Formula	Space group	Case	Functional	Remark	Energy of formation [eV/atom]	experiment
Bi6Y5La	C2/m, #12	-	PET-OMAD-S (machine-learned potential)	-	-0.95	-
Nb2TaHf3C6	C2/m, #12	-	HSE06 hybrid DFT	doubtful: it includes the strain energy of another functional's geometry	-0.91	-
Cd3S2Te	Fdd2, #43	-	r2SCAN+D4+SOC	doubtful: it includes the strain energy of another functional's geometry	-0.72	-
Au2CsP	Cmcm, #63	-	MACE-MPA-0+D3(BJ) (machine-learned potential)	-	-0.33	-
Ge4SSe3	Pm	-	r2SCAN+rVV10	-	-0.23	-
Mn7As2P2	Amm2	-	r2SCAN meta-GGA	-	-0.36	-
TaAu3Se3S	R3m, #160	-	PET-OMat-S (machine-learned potential)	-	-0.34	-
W5Ti3O16	P1, #1	-	TM	doubtful: it includes the strain energy of another functional's geometry	-2.20	-
W6V5Ta	Immm, #71	-	r2SCAN meta-GGA	-	-0.06	-
SnCu3	Pm-3m, #221	-	PET-OMat-S (machine-learned potential)	-	0.04	SnCu3 (ε): formation enthalpy -30 kJ/mol
In3Al2P3Sb2	Cm	-	GGA-PBEsol	-	-0.21	-
Ge2Si5C	Cm, #8	-	r2SCAN+D3(BJ)+SOC	doubtful: it includes the strain energy of another functional's geometry	0.29	-
Pt2Nb2SeS3Te4	-	two-dimensional (2D) nanosheet	r2SCAN meta-GGA	-	-0.53	-
TlLi2AsS4	I-42m, #121	-	TM	doubtful: it includes the strain energy of another functional's geometry	-0.71	-
Si8Se3S	Cm	-	r2SCAN+rVV10	-	-0.23	-
Ti4TaNb3Te4	I4mm	-	rev-vdW-DF2	-	-0.45	-
CdK2GeS4	I-42m, #121	-	r2SCAN meta-GGA	-	-1.03	-
Ag5Cu3Pd	Imm2, #44	-	r2SCAN+rVV10	doubtful: it includes the strain energy of another functional's geometry	0.05	-
Zn4SbPN6	Cm, #8	-	r2SCAN meta-GGA	doubtful: it includes the strain energy of another functional's geometry	-0.24	-
Cu2SrBa3As2O2	Pm, #6	-	SOGGA11	-	-1.28	-
CoCrP2	P21/m	-	DFT-LDA	doubtful: it includes the strain energy of another functional's geometry	-0.71	-
PtKF6	R-3, #148	-	SevenNet-0 (machine-learned potential)	-	-1.72	-
CdGeN2	Pna21	-	vdW-DF-C09	doubtful: it includes the strain energy of another functional's geometry	-0.28	-
PdNb2Se6	C2/m	-	r2SCAN-L	doubtful: it includes the strain energy of another functional's geometry	-0.77	-